First-principles data

hybrid DFT (HSE06) predicts that a Si-on-C antisite defect in 3C-SiC (lowest-energy configuration for each charge state) (remark: not checked against measurements) has a relaxation volume in charge state +1 with the Fermi level at the valence band maximum of 14.5 Å^3, a V_rel (q = +1, EF = CBM) of 14.1 Å^3, a strain derivative of the defect formation energy, dE_f/dε, for biaxial tension in the (001) plane, q = +1, EF at the VBM of -279 meV/%, a dE_f/dε for uniaxial stress ∥ [110] (ε > 0 in tension, q = +1, EF = E_VBM, min. over orientations) of -175 meV/% and a max. dE_f/dε over orientations (uniaxial stress ∥ [110], tensile ε > 0, q = +1, EF = E_VBM) of -120 meV/%.